Calculated properties

| Crystal | Space group | Case | Theory | Remark | Result | lab value |
|---|---|---|---|---|---|---|
| trigonal Ni2LaCaAs2 | P-3m1 | - | PBEsol | doubtful | c-axis resistivity due to electron-phonon scattering at room temperature 456.0 micro-ohm cm | - |
| orthorhombic VW2NbC4 | Cmm2 | - | PBEsol | - | Debye characteristic temperature from elastic data 631.3 K | - |
| LaMoN3 | Pmc21 | - | r2SCAN | without LO-TO splitting | highest phonon wavenumber at q = 0 (without LO–TO splitting) 930 1/cm | - |
| orthorhombic Mg2BaAs2 | Fddd | - | LC-ωPBE | - | computed minimum direct energy gap 5.521 eV | - |
| trigonal Cd5MgS6 | P3m1 | - | HSE06 | - | computed bandgap energy 2.39 eV | - |
| BaSrGe | F-43m | - | PBEsol | without LO-TO splitting | highest phonon wavenumber at q = 0 (without LO–TO splitting) 114 1/cm | - |
| monoclinic Ga2AlP2Sb | Cm | +2% (100) biaxial strain, out-of-plane dimension fixed | PBEsol | without LO-TO splitting | highest phonon wavenumber at q = 0 (without LO–TO splitting) 404 1/cm | - |
| orthorhombic Pb2Mg2Cs4As3P | Fmm2 | - | LDA | - | DOS near EF (about ±0.4 eV) 0.201 states/eV per atom | - |
| cubic BiIrTi6 | Pm-3 | (001) plane strained biaxially by +1% | r2SCAN | - | density ρ 8.345 g/cm^3; average nearest-neighbor distance 2.526 Å; shortest bond length from Ti to its first coordination sphere 2.386 Å; longest center-to-vertex distance in the Ti coordination polyhedron 2.437 Å; ε⊥ (normal to the (001) plane) -0.761 % | - |
| KHClI | Pm | - | PBEsol | - | me* 0.40 m_e | - |
| VAu4 | I4/mmm | -3% biaxial strain in the (001) plane | MACE-MPA-0 (machine-learned potential) | - | strain energy 14.81 meV/atom; average in-plane stress (tensile positive) -5.165 GPa | - |
| chalcostibite CuSbS2 | - | - | DD-RSH-CAM | - | computed minimum direct energy gap 1.712 eV | smallest direct gap = 1.6 eV (300 K, optical absorption) |
| monoclinic Ga2BNP2 | Cm | - | MACE-MPA-0 (machine-learned potential) | - | lowest zone-center optical phonon frequency (negative if imaginary) 102.0 1/cm | - |
| orthorhombic CoSi | Pnma | - | LDA | - | DOS near EF (about ±0.2 eV) 0.562 states/eV per atom | - |
| tetragonal CuIr2Ta | I4/mmm | (001) plane strained biaxially by -1.6% | HSE06 | without LO-TO splitting | highest phonon wavenumber at q = 0 (without LO–TO splitting) 212 1/cm | - |
| hexagonal MoN | P63/mmc | (10-10) plane strained biaxially by -2.4% | HSE06 | - | lowest zone-center optical phonon frequency (negative if imaginary) 128.7 1/cm | - |